Simulation summary

We ran r2SCAN+rVV10 on vacancy-ordered double perovskite cesium hexaiodotitanate and found that its VB1–VB2 splitting is 0.00 eV.